Calculated properties

Within DFT-r2SCAN, a (011) slab of Al2GaY6 [Immm, orthorhombic] (a half-occupied layer of Ga termination above YAl) is found to have an electron work function of 3.7 eV.
Al interstitial migration in CuAu-ordered AlGaAs2 (ion charge: 3, path: the easiest that leads in all three directions) was studied in r2SCAN on a learned potential's paths, where its migration energy for three-dimensional diffusion equals 1.10 eV.
Within DFT-HSE06, Cl substituting for O (Cl_O) in Cd3MgO4 [Pmmm, orthorhombic] (2s site at (0.5, 0, 0.22)) (remark: further charges may be stable) is found to have a (+/0) donor level above the valence band of 1.29 eV and a donor ionization energy (+/0) of 0.00 eV.
Within r2SCAN with HSE06 band edges, interstitial U (U_i) in UO3 [Pm-3m, cubic] (reservoirs: phases into which the host would decompose) (remark: further charges may be stable; The perfect crystal gains by a distortion that a defect or a carrier set off in another calculation, so it is probably unstable at 0 K, and these numbers are for the undistorted form) is found to have a midgap formation energy of 1.23 eV.
Within r2SCAN+rVV10, a (110) slab of rocksalt BaTe (a half-occupied layer of BaTe termination above BaTe) is found to have an out-of-plane displacement of outer barium atoms (positive away from the slab centre) of -0.22 Å and an out-of-plane displacement of outer tellurium atoms (positive away from the slab centre) of -0.06 Å.
TiCoTe4 [P2/m, monoclinic] was studied in r2SCAN+rVV10, where its nearest-neighbour bond length d(Co–Te) equals 2.57 Å and its nearest-neighbour bond length d(Ti–Te) equals 2.72 Å.
A (100) slab of AlLaBa2Se5 [Cmc2_1, orthorhombic] (AlLaBa2Se5 termination above AlLaBa2Se5, from the bulk band edges) was studied in r2SCAN+rVV10, where its valence band maximum below the vacuum level equals 5.0 eV.
Within r2SCAN+rVV10, a self-trapped electron in BiIn2GaS6 [P21/m] (remark: no self-trapped carrier was found) is found to have a polaron stabilization energy of 0.00 eV.
The (100) surface of VIr3 [Pm-3m] (ending in 2 Ir over VIr and, on the other side, ending in VIr over 2 Ir) was studied in DFT-r2SCAN, where its mean E_surf equals 3.44 J/m² and its tensile surface stress averaged over both faces and all in-plane directions equals 2.8 N/m.
Within r2SCAN+rVV10, SmHoS2Br2 [Pmm2] is found to have a nearest-neighbour bond length d(Ho–S) of 2.72 Å, a nearest-neighbour bond length d(Sm–S) of 2.74 Å, a nearest-neighbour bond length d(Ho–Br) of 2.80 Å and a nearest-neighbour bond length d(Sm–Br) of 2.86 Å.
Se vacancy in Cu2CdGeSe2S2 [Fmm2] (in the growth that favours it most) was studied in r2SCAN with HSE06 band edges (remark: further charges may be stable), where its midgap formation energy equals 1.31 eV.
Within DFT-r2SCAN, a (201) slab of melilite-type Be2Dy2GeO7 (2 O termination above O, from the bulk band edges) (remark: 4f levels left out) is found to have a valence band maximum below the vacuum level of 6.9 eV.
The Ti-F pair (Ti_Hf–F_O) in ZrHfO4 [Pc, monoclinic] (ordered alloy) was studied in PBE0, where its (2+/+) double donor level above the valence band equals 0.92 eV, its (+/0) donor level above the valence band equals 3.74 eV and its acceptor ionization energy (0/-) equals 5.21 eV.
A (10-11) slab of Re2N [P6_3/mmc, hexagonal] (Re termination above N) was studied in DFT-r2SCAN, where its electron work function equals 5.2 eV.
The N-Ca pair (N_O–Ca_La) in rhombohedral AlLaO3 was studied in DFT-HSE06 (remark: Ca_La–N_O(+6) may not be converged), where its total magnetic moment in charge state +6 equals 0 Bohr magnetons.
Within r2SCAN+U, a randomly mixed alloy of MgV1.5Cr0.5O4 [I4_1/a, tetragonal] is found to have a ⟨dNN(V–O)⟩ of 2.03 Å and a ⟨dNN(Cr–O)⟩ of 2.00 Å.
Within r2SCAN+rVV10, AsSeBr [P2_1/m, monoclinic] is found to have a nearest-neighbour bond length d(As–Se) of 2.49 Å and a nearest-neighbour bond length d(As–Br) of 2.83 Å.
Br substituting for S (Br_S) in NaS2 [I-42d, tetragonal] (Wyckoff 16e, x = 0.03, y = 0.25, z = 0.3) was studied in r2SCAN with HSE06 band edges, where its spectral width of the emission at T = 300 K (e⁻ capture, initial q = 0) equals 0.40 eV.
Within DFT-r2SCAN, a (101) slab of SnHg2SiP4 [I-4, tetragonal] (a half-occupied layer of P termination above Hg, from the bulk band edges) is found to have an EA of 4.9 eV.
Within DFT-r2SCAN, a self-localized electron in CuY3SiS7 [P6_3, hexagonal] (remark: no self-trapped carrier was found) is found to have a polaron stabilization energy of 0.00 eV.
ZnNiCaBa [R3m, rhombohedral] was studied in r2SCAN+rVV10, where its E_exfol equals 43.9 meV/Å², its layer exfoliation energy (ΔE_exf) equals 170 meV/atom, its monolayer density of states at the Fermi level equals 0.71 per eV per atom, its electrostatic potential step across the monolayer equals 0.02 eV and its vertical distance between the top and bottom atoms of a layer equals 3.95 Å.
Within r2SCAN+rVV10, the (010) surface of Ca6Se5S [C2/m] (ending in Ca2Se2 over Ca2SeS, from the bulk band edges) is found to have a valence band maximum below the vacuum level of 5.2 eV.
Li substituting for Hg (Li_Hg) in Cd7HgTe8 [F-43m, cubic] was studied in DFT-HSE06, where its acceptor ionization energy (0/-) equals 0.06 eV and its (0/-) acceptor level below the conduction band equals 1.22 eV.
Within r2SCAN with HSE06 band edges, F on O's site in CaSnO3 [Pnma] (site 4c at 0.46 0.25 0.6, in the growth that favours it most) is found to have an energy of formation for net charge +1 with the electron chemical potential at the VBM of -2.41 eV and an energy of formation for net charge 0 with the electron chemical potential at the VBM of 1.76 eV.